ordered BaHf0.5Zr0.5N2 (No. 82) | DFT-r2SCAN (remark: doubtful) | electron effective mass: 0.86 m0
AlInS2Se (No. 9) | DFT-PBEsol | electron effective mass: 0.27 m0
BeZn4Te5 (No. 119) | DFT-r2SCAN | electron effective mass: 0.14 m0
ordered Al0.25In0.75O (No. 38) | DFT-r2SCAN | electron effective mass: 0.22 m0
AgF2H (No. 194) | DFT-r2SCAN | electron effective mass: 0.57 m0
ordered Cs0.5Rb0.5NaS (No. 99) | SOGGA11 | electron effective mass: 0.37 m0
ordered GaAlTe0.5S1.5Se (No. 1) | DFT-HSE06 | electron effective mass: 0.26 m0
KBaSb (No. 216) | PBEsol+D3(BJ) (remark: doubtful) | electron effective mass: 1.53 m0
MgZn5S2Te4 (No. 156) | DFT-HSE06 | electron effective mass: 0.19 m0
ordered Cs0.5Rb0.5Al0.5Ga0.5S2 (No. 5) | DFT-r2SCAN | electron effective mass: 0.37 m0
MgMnCu4Si2S8 (No. 6) | AM05+U | electron effective mass: 1.05 m0
MgPb3S2Se2 (No. 160) | DFT (LDA) (remark: doubtful: the gap is so narrow that the bands may be inverted) | electron effective mass: 0.24 m0
MgZn2Se3 (No. 186) | DFT-PBEsol | electron effective mass: 0.12 m0
Ti2CN4 (No. 164) | DFT-PBEsol | electron effective mass: 1.18 m0
SrSbPO6 (No. 149) | LAK | electron effective mass: 0.45 m0
PtPbF6 (No. 148) | HSE12s (remark: doubtful: it relaxed to a cell whose proportions differ from the given one's by over 8%) | electron effective mass: 0.82 m0
Rb2NaRhBr6 (No. 164) | DFT-PBEsol | electron effective mass: 0.99 m0
KTlSr2Br6 (R3) | DFT-PBEsol | electron effective mass: 0.91 m0
ordered Ba0.2Ca0.8O (No. 12) | vdW-DF-cx | electron effective mass: 0.54 m0
CaS3 (Aea2) | DFT-r2SCAN | electron effective mass: 0.74 m0
K2HOCl (No. 11) | DFT-r2SCAN | electron effective mass: 0.47 m0
MgCd2S2Se (I-4m2) | r2SCAN+D3(BJ) | electron effective mass: 0.18 m0
Rb2Cs2ThO4 (C2/m) | mBEEF | electron effective mass: 0.65 m0
ordered Cs0.5K0.5CaSb (No. 99) | DFT-PBEsol | electron effective mass: 0.60 m0
SrCd3C4N8 (No. 166) | DFT-PBEsol | electron effective mass: 0.61 m0
ordered KNaSe0.5Te0.5 (No. 99) | DFT (LDA) | electron effective mass: 0.22 m0
Ag3TaS3Te (No. 160) | rev-vdW-DF2 | electron effective mass: 0.49 m0
Bi2STeBr2 (No. 156) | r2SCAN+D3(BJ) | electron effective mass: 0.69 m0
MgCdV2O7 (C2) | DFT-r2SCAN | electron effective mass: 2.53 m0
YAlAs2 (P3m1) | DFT-PBEsol | electron effective mass: 0.12 m0
CaLa2ZrO6 (No. 148) | HISS | electron effective mass: 0.68 m0
Cd2Be2STe3 (P3m1) | r2SCAN+SOC | electron effective mass: 0.21 m0